| Formula | Space group | Case | Method | Remark | 3D migration barrier [eV] | Formation energy of the highest transition state for V migration, referenced to bulk V [eV] |
|---|---|---|---|---|---|---|
| TaSi2 | P6222 | V migration by the interstitial mechanism | PBEsol on r2SCAN geometries | not checked against measurements | 1.45 | 5.16 |